Calculated properties

Cs3AgI2 (P-3m1) by r2SCAN -> K_0 11 GPa
Cr7Ge (I4/mmm) by r2SCAN -> E_form 0.02 eV/atom
CaAgCuCl4 (P2_1/c) by r2SCAN -> V/N 24.4 A^3/atom
Sr2HfZn (Pmma) by PET-MAD, harmonic, on a structure that the potential relaxed and DFT didn't -> MLIP-predicted lowest ω_opt(Γ) (< 0 if imaginary) 4 1/cm, maximum phonon frequency at Γ from a machine-learned interatomic potential (no NAC) 170 1/cm, lowest phonon frequency at cell-doubling wavevectors from a machine-learning potential (negative if imaginary) 2 1/cm, most negative phonon frequency (MLIP, 0 if no imaginary modes) 0 1/cm, MLIP maximum phonon frequency 180 1/cm, mean phonon frequency ⟨ω⟩ (MLIP) 94 1/cm
Cd4ZnS5 (R3m) by G0W0 from HSE06 -> lowest direct QP gap from one-shot GW starting from HSE06 2.70 eV, E_g^dir − E_g (HSE06+G0W0) 0.00 eV
HfTa2Co9 (P-3m1), (20-21) surface by r2SCAN -> work function Φ 4.91 eV
BaMgTe2 (Fdd2) by HSE06 -> computed E_g 2.73 eV
CuHfVO5 (P2_1/c) by r2SCAN -> E_form -2.56 eV/atom